DFT results

r²SCAN-D4//PBE0-D3(BJ) run on gas-phase reaction Rh(hfac)(cod) + H2 → RhH(cod) + Hhfac, cod: 1,5-cyclooctadiene, hfac: hexafluoroacetylacetonato (remark: not checked against measurements; the saddle lies below the separated products; oxidative addition wasn't searched) finished: activation enthalpy at 298 K (one step, from separated reactants) = 98.0 kJ/mol
transition-state theory on optB88-vdW//r²SCAN+rVV10 run on non-crystalline Al₂O₃ with 7.2 surface OH groups per square nanometer, reaction [C5H7O2]* + WCl5 → Cl* + [C5H7O2]WCl4* at a full inhibitor layer of acetylacetone (enol) (bound by Hacac + OH* → C5H7O2* + H2O; 3.6 per nm²), less one molecule per cell,, 1.11 nm² periodic slab, gas held at 10 Pa (remark: not checked against measurements; a surface atom is drawn up, over an unknown barrier; from a constrained structure, not a true saddle; includes a rearrangement of the surface; one patch of a glass that a learned potential made; the product can fall back, so it assumes a further step that takes 1 s; the slab has a lower form; with estimated vibrations) finished: log10 of the net rate per site in s⁻¹, ignoring competing reactions (250 °C) = -1.5, log10 of the net rate per site in s⁻¹, ignoring competing reactions (400 °C) = -4.4, log10 of the net rate per site in s⁻¹, ignoring competing reactions (550 °C) = -6.2
ωB97M-V//r²SCAN+rVV10 run on Hf(NEtMe)4 adsorbed on fluorinated wurtzite ZnO(10-10), with 11.9 F per nm², non-dissociative adsorption, θ = 0.50 nm⁻² (remark: not checked against measurements; the surface is metastable, as it has a lower form; a bond of the surface opens) finished: adsorption energy (negative if bound) = -2.98 eV
B2GP-PLYP-D3(BJ)//ωB97X-D3(BJ) run on gas-phase ion-pair formation e⁻ + HfEt → Hf⁺ + C2H5⁻ + e⁻ (remark: not checked against measurements; an atom's spin-orbit lowering may be too small) finished: thermochemical threshold energy at 0 K = 9.56 eV
rev-vdW-DF2 run on the reaction RuCl4* + Si(CH3)3* → RuCl3* + SiCl(CH3)3* on Ru(0001) (remark: this method missed its lab check; close to its periodic image, so may depend on the cell's size; the barrier may be too low, as DFT didn't follow the whole path; only an estimate, as no saddle converged) finished: activation barrier from the separately adsorbed reactants = 2.51 eV
GGA-PBEsol run on one Ir adatom on Ir(111) with substitutional Mn at x = 0.25 in the first atomic layer (remark: not checked against measurements; the added element's arrangement is assumed) finished: hopping diffusion barrier in the easiest direction = 0.490 eV
r²SCAN-D4//ωB97X-D3(BJ) run on the gas-phase dissociation SnF3Cl → SnF2Cl + F (remark: not checked against measurements) finished: bond dissociation energy at 0 K = 4.50 eV
PBE0-D3(BJ)//ωB97X-D3(BJ) run on the gas-phase dissociative electron attachment e⁻ + Hf(SiCl3)Cl3 → Hf(SiCl3)Cl2⁻ + Cl (remark: not checked against measurements) finished: thermochemical threshold energy at 0 K = 3.26 eV
GGA-PBEsol run on layered hexagonal polymorph of Al₀.₆₇Sc₀.₃₃N (kept unbuckled) containing 2.08% titanium in its cation sublattice and 2.08% carbon in its anion sublattice, 0 GPa, Al₃₁Sc₁₆TiCN₄₇ quasirandom supercell, single configuration (remark: not checked against measurements) finished: lattice constant a = 3.440 Å, lattice constant c = 4.275 Å
ωB97M-V//PBE0-D3(BJ) run on gas-phase reaction Ti(OtBu)4 + NH3 → Ti(NH2)(OtBu)3 + tBuOH (remark: not checked against measurements; the saddle lies below the separated products; the barrier from the reactants' complex may be much higher) finished: activation enthalpy at 298 K (one step, from separated reactants) = 64.3 kJ/mol, Gibbs energy of activation at 298 K and 1 bar (one step, from separated reactants) = 117 kJ/mol, Gibbs energy of activation at 500 K and 1 bar (one step, from separated reactants) = 152 kJ/mol, Gibbs energy of activation at 700 K and 1 bar (one step, from separated reactants) = 186 kJ/mol
rev-vdW-DF2 run on the reaction SiOH* → OH* + Si* on Si-terminated tetragonal MoSi2(112) (remark: this method missed its lab check; the surface itself rearranges) finished: activation barrier from the adsorbed reactant = 0.61 eV
ωB97M-V//ωB97X-D3(BJ) run on gas-phase ligand-exchange reaction RhCl₃ + AlH(CH₃)₂ → RhHCl₂ + Al(CH₃)₂Cl (remark: not checked against measurements; a ground state's spin is unsure) finished: reaction enthalpy at 298 K = -195.6 kJ/mol, Gibbs energy of reaction at 100 °C and 1 bar = -201.9 kJ/mol, Gibbs energy of reaction at 200 °C and 1 bar = -203.6 kJ/mol, Gibbs energy of reaction at 300 °C and 1 bar = -205.4 kJ/mol, Gibbs energy of reaction at 400 °C and 1 bar = -207.2 kJ/mol
r²SCAN+rVV10 run on Y-doped wurtzite AlN with Y on 33.3% of cation sites, (0001) layer biaxially strained by -2%, one Al₃₂Y₁₆N₄₈ quasirandom cell, no configurational averaging finished: volume per cation site = 24.58 Å³, c/a ratio = 1.610, mean internal parameter u = 0.3832, mean in-plane stress (positive if tensile) = -5.2 GPa
r²SCAN run on a-InGaZnO₄ cooled at a rate of 3 × 10¹² K/s, O atom (bonded to 2 In, 1 Ga and 1 Zn; 3.10 Å from the defect) at interstitial H (charge -1; as H on metal; nearest metals Zn at 1.6 Å, Zn at 1.8 Å, Ga at 3.0 Å, Zn at 3.4 Å and Zn at 3.4 Å) (remark: not checked against measurements; a learned potential made the glass; usually not the lowest form at this charge; includes a lasting rearrangement of the glass; without the cell's charged background, about 0.2 eV higher per unit of positive charge; with the core hole its sign may differ) finished: initial-state O 1s binding-energy shift (relative to its element's mean in the defect-free film) = 0.13 eV, initial-state O 1s binding-energy shift (relative to the same atom without the defect) = -0.06 eV
DD-PBE0 on r²SCAN+rVV10 geometries run on rutile TiO₂, film orientation: (001), biaxial strain: +2%, SG: I4̄ (remark: not checked against measurements; its symmetry isn't settled) finished: theoretical band gap = 3.1 eV
ωB97M-V/SMD//B3LYP-D4 run on the aqueous cleavage of the Si-O bond of Si(OSiH3)F2-OSiH3 (a cluster model of SiO2) by NH2O⁻, 3 further explicit waters, etchant at 1 mol/L, associative path (remark: this method missed its lab check; the change with temperature is unreliable) finished: Gibbs energy barrier at 80 °C (largest rise from the reactants or any minimum reached first) = 71.5 kJ/mol, log10 of the Eyring rate per bond in s⁻¹ (80 °C, 1 mol/L of etchant) = 2.3
r²SCAN run on orthorhombic TiSi₂ [Fddd], tungsten atom occupying a silicon lattice site (WSi), a < b < c finished: relaxation volume (192-site supercell) = 5.7 Å³, distance from the defect atom to the nearest Ti atom = 2.58 Å, displacement of the W defect atom from the center of its site = 0.23 Å, Bader charge of the W defect atom = -0.28 e
RPBE run on Si vacancy on the Si-terminated C40-NbSi₂(101̄0) surface, lowest-energy surface reconstruction found within the (1×1) cell (remark: the same calculation in r2SCAN missed its lab check on pure metals' adatoms) finished: migration barrier (along [010]) = 0.92 eV, activation energy of diffusion, formation plus migration (along [010], stoichiometric crystal at 300 °C) = 1.23 eV, migration barrier (across [010]) = 2.19 eV, activation energy of diffusion, formation plus migration (across [010], stoichiometric crystal at 300 °C) = 2.50 eV
r²SCAN+rVV10 run on Nb_Ti substitutional defect at the 180° DW on (110) in tetragonal PbTiO₃, under SrTiO₃ epitaxial constraint on a and b, charge state +1, defect at (0.5, 0.5, 0.5) in paraelectric-cell coordinates, wall area per defect 91 Å² finished: shortest bond of Nb (at its best place at the wall) = 1.86 Å, Bader charge of Nb (at its best place at the wall) = 2.84 e, shortest bond of Nb (in its preferred domain) = 1.84 Å, Bader charge of Nb (in its preferred domain) = 2.83 e
r²SCAN run on amorphous mixed oxide of indium, gallium and zinc in the atomic proportions 4:1:1, Ga atom (bonded to 4 O; to 5 O without the defect; 2.38 Å from the defect) at an O vacancy holding two H (charge +2; as one H on metal and a hydroxyl; the missing O was bonded to 3 In and 1 Ga; nearest metals In at 2.2 Å, In at 2.2 Å, In at 2.3 Å, Ga at 2.4 Å and In at 3.1 Å) (remark: such values missed their lab check; a learned potential made the glass; the sign means little, as η is near 1) finished: quadrupole coupling C_Q of ⁷¹Ga = 13.1 MHz, field-gradient asymmetry η = 0.90
RPA@PBEsol//r²SCAN+rVV10 run on HF adsorbed on bare β-Si3N4(10-10), coverage 0.76 per nm², intact (remark: not checked against measurements; at best metastable, as a reacted form is lower in r2SCAN+rVV10) finished: adsorption energy (negative if bound) = -0.52 eV
HSE run on β-Ga2O3 [C2/m], interstitial N, net spin 0 μB at charge +3 and 1 μB at charge +2, in a metastable form at charge +3 (remark: the same atoms are lower as another defect; such values missed their lab check) finished: relaxation energy (charge +3, from the geometry of charge +2) = 1.51 eV, Huang Rhys factor (charge +3, from the geometry of charge +2) = 39, effective phonon energy (charge +3, along the +3/+2 configuration coordinate) = 34 meV, relaxation energy (charge +2, from the geometry of charge +3) = 1.68 eV, Huang Rhys factor (charge +2, from the geometry of charge +3) = 39, effective phonon energy (charge +2, along the +3/+2 configuration coordinate) = 39 meV
LAK + Boltzmann transport run on Rh-terminated Pnma Rh2Si(001) with a flat, clean surface, cut with its top layer 0.66 Å above the next (Si) layer, primitive surface cell (remark: the same calculation in r2SCAN missed its lab check on pure metals) finished: diffuseness 1 - p of electron scattering (share of drift momentum lost, 0 if specular) = 0.280, added resistivity times thickness per surface of a thick film (averaged over current directions) = 8.35 μΩ cm nm, added resistivity times thickness per surface of a thick film (current along [010]) = 7.98 μΩ cm nm, added resistivity times thickness per surface of a thick film (current along [100]) = 8.74 μΩ cm nm, diffuseness 1 - p of electron scattering (share of drift momentum lost, 0 if specular) (before relaxation) = 0.292, added resistivity times thickness per surface of a thick film (if it were fully diffuse) = 29.83 μΩ cm nm
transition-state theory on HSE06-D3(BJ)//r²SCAN+rVV10 run on SiOCH, modeled as methylated amorphous SiO₂ with 2.8 Si-CH₃ and 1.4 OH per nm², trimethylaluminium adsorbed, 1.45 nm² periodic slab, gas held at 10 Pa (remark: not checked against measurements; one patch of a glass that a learned potential made; the slab may have a lower form) finished: log10 of the equilibrium fractional coverage by the intact molecule, ignoring reactions (250 °C) = -4.6
r²SCAN+rVV10 run on one Cr atom on free-standing monolayer h-BN with a single B vacancy, at 6% biaxial tension, relaxed adsorption geometry (remark: this method missed its lab check) finished: distance from the sheet's mid-plane = 0.63 Å
ωB97X-D3(BJ) run on transition state of the gas-phase protolysis Ni(CH2CHCH2)Cp + HCl → NiCpCl + CH3CHCH2, on the triplet surface finished: H-C distance (forming bond) = 2.16 Å, H-C Mayer bond order (forming bond) = 0.09
r²SCAN run on wurtzite AlN co-doped with Ca on 2.08% of cation sites and O on 2.08% of anion sites, σ = 0, monodomain, single SQS configuration, Al₄₇CaN₄₇O (remark: the same calculation in r2SCAN+rVV10 missed its lab check) finished: piezoelectric constant d33 = 5.4 pm/V, piezoelectric constant d31 = -2.2 pm/V, piezoelectric constant d15 = -2.6 pm/V, piezoelectric constant d33,f of a clamped film (along c) = 4.11 pm/V
scalar-relativistic CCSD(T) run on two-atom system of uncharged Cl and Zr in free space, pair energy minus the sum of the isolated-atom energies, lowest state found (remark: not checked against measurements) finished: interaction energy (1.4 Å apart) = 21.37 eV, interaction energy (1.5 Å apart) = 12.49 eV, interaction energy (1.6 Å apart) = 6.404 eV
HSE run on c-Si, aluminum–indium defect pair (AlSi–InSi), global-minimum configuration found for each charge state (remark: the pair may not be bound; a charge isn't stable at this strain) finished: change in formation energy at a hydrostatic volume change of -1.5% (charge -2, Fermi level at the valence band top) = 152 meV, change in formation energy at -2% biaxial strain in the (001) plane in the most favourable orientation (charge -2, Fermi level at the valence band top) = 50 meV, change in formation energy at +2% biaxial strain in the (001) plane in the most favourable orientation (charge -2, Fermi level at the valence band top) = -602 meV, change in formation energy at -1% strain under uniaxial stress along [110] in the most favourable orientation (charge -2, Fermi level at the valence band top) = -92 meV, change in formation energy at +1% strain under uniaxial stress along [110] in the most favourable orientation (charge -2, Fermi level at the valence band top) = -143 meV
rev-vdW-DF2 run on the reaction IrF2* + H* → IrF* + HF* on Al/Ir-terminated IrAl(110) (remark: this method missed its lab check; the surface itself rearranges; a lower path, on which other bonds change too, may exist; only an estimate, as no saddle converged; further bonds break past the saddle) finished: activation barrier from the separately adsorbed reactants = 1.36 eV
r²SCAN ΔSCF on r²SCAN+rVV10 geometries run on bare InP (110) substrate, surface In atom (bonded to 3 P, and to O of the adsorbate; 0.5 Å below the adsorbate-free surface's top heavy atom) beside intact adsorbed acetic acid, adsorbed at a surface density of 0.68 × 10¹⁴ per cm² (remark: its lab check passed, but had no case like this; its calibration, in a metal, may not carry over) finished: core-level In 3d5/2 binding energy (from the vacuum level of the adsorbate-free surface, calibrated to one measured line) = 449.32 eV
DD-RSH-CAM run on α-CaF₂, sodium interstitial (Naᵢ) (remark: a lower state may be missing; the carriers may be the host's own; a further charge may be stable; this method missed its lab check) finished: highest stable charge = 1 e, lowest stable charge = 0.00 e